Computed values

* interstitial H near SiO2 on the (0001)/(000-1) faces of 4H-SiC, model 3, 4.9 Å into the 4H-SiC from interface 1, the Si face, (0001), of 4H-SiC against SiO2, bonded to 1 C + 1 Si at charge +1, bonded to 3 Si at charge -1: DFT (r2SCAN) (remark: one site in one model; shallow levels aren't counted) stable charge with the Fermi level at the VBM of 4H-SiC 1 e, stable charge with the Fermi level at the CBM of 4H-SiC -1 e